DFT results

Within DFT (LDA), In2NAs (P3m1) is found to have a cell volume per atom of 21.1 Å³/atom. Within DFT-PBE, Fe2Co2PdPtNi2 (R3m) ((1+1) SL) is found to have an electronic density of states near the Fermi level (within about 0.4 eV) of 1.241 states/eV per atom, an electron spin polarization in an energy window around E_F of -66.00 % and a max. atomic spin moment m_s of 2.811 Bohr magnetons. Within PBE+D3(BJ), a sheet of Ga2SeS (two layers, turned 180°, Se over Ga) (remark: doubtful) is found to have an E_vac − E_VBM of 5.98 eV. Mg3AsP (P3m1) ((1+1) SL) was studied in WC, where its cell volume per atom equals 20.2 Å³/atom. Within HSE06@PBE, ordered Cd0.5Zn0.5S (P-4m2) is found to have a calculated band gap E_g of 2.35 eV. Fe2SbSe (P-6m2) was studied in MACE-MPA-0 (machine-learned potential), where its cell volume per atom equals 16.4 Å³/atom. PtNiZn2 (Pmmm) was studied in DFT-PBEsol, where its cell volume per atom equals 12.8 Å³/atom. InGaN2 (Cm) was studied in DFT-PBE, where its directionally averaged hole effective mass (harmonic mean) equals 0.140 m₀.